Simulation summary

When a surface Ti atom (bonded to 5 O, and to Cl of the adsorbate; 0.8 Å below the adsorbate-free surface's top heavy atom) beside intact adsorbed HCl on bare anatase TiO2(101) (coverage 0.86 per nm²) is calculated with r2SCAN ΔSCF on r2SCAN+rVV10 geometries (remark: its lab check passed, but had no case like this; its calibration, in a metal, may not carry over; less sure for a transition metal in a compound), the Ti 2p3/2 core ionization energy (relative to the vacuum level of the surface with no adsorbate, calibrated using one experimental peak) is 463.36 eV.

When a surface Ti atom (bonded to 5 N, and to F and W of the adsorbate; 0.1 Å above the adsorbate-free surface's top heavy atom; one of 2 alike) beside the adsorbed product of the step WF5* → WF4* + F* (earlier: WF6 dissociates at its bond to F) on pristine TiN(100) (coverage 0.86 per nm²) is calculated with r2SCAN ΔSCF on r2SCAN+rVV10 geometries (remark: its lab check passed, but had no case like this; its calibration, in a metal, may not carry over; the product may have lower forms), the Ti 2p3/2 BE (vs. EF, one-point calibration to experiment) is 454.77 eV.

We ran PBEsol ΔSCF on r2SCAN+rVV10 geometries on a surface Ti atom (bonded to 7 Si, and to N of the adsorbate; 0.1 Å below the adsorbate-free surface's top heavy atom) beside intact adsorbed NH on bare C54-TiSi2(001) (coverage 0.64 per nm²) (remark: its lab check passed, but had no case like this; the thin slab distorts; the surface is metastable, as it has a lower form; its calibration, in a metal, may not carry over) and found that its Ti 2p3/2 BE (vs. EF, one-point calibration to experiment) is 453.73 eV.